DFT results

crystal & space group & theory & mixing enthalpy with respect to Fm3̄m CaF₂ and Fm3̄m SrF₂ [meV atom⁻¹] \\
\hline
tetragonal SrCaF₄ & P4/mmm, tetragonal & PBE & 15.59 \\